DFT results

Compound, Symmetry, Functional, Average electron effective mass [mₑ]
zinc tin chloride (ZnSnCl₆), P312, DFT (PBEsol), 0.26